| crystal | space group | method | remark | energy of formation [eV/atom] | experiment |
|---|---|---|---|---|---|
| TiCo2Al2 | I4/mmm | LAK | doubtful: it includes the strain energy of another functional's geometry | -0.30 | - |
| WVSeTe3 | P3m1, trigonal | rev-vdW-DF2 | - | -0.27 | - |
| LiCo2Sn intermetallic | Fm-3m, cubic | BLYP | - | 0.01 | - |
| ε-FeSi-type NiSi | - | LDA | - | -0.52 | NiSi (Pnma): formation enthalpy = -85.3 kJ/mol (298 K) |